First-principles data

HSE06@PBE predicts that Cs2MgCdBr6 (space group P-3m1) has a theoretical band gap E_g of 4.48 eV.